Computed values

adsorbed CCC(C)O on Mo(321) by rev-vdW-DF2 → minimum adsorbate–surface C–Mo distance 2.05 Å, minimum adsorbate–surface O–Mo distance 2.18 Å, d_max(C-C) within the adsorbate 1.51 Å, C–O bond distance in the adsorbate 1.39 Å
CH2CHC adsorbed on Mo/N-terminated β-Mo2N(001) by rev-vdW-DF2 (remark: the program warned about an electronic state) → minimum adsorbate–surface C–Mo distance 2.12 Å, d_max(C-C) within the adsorbate 1.44 Å, maximum C–H bond distance in the adsorbate 1.12 Å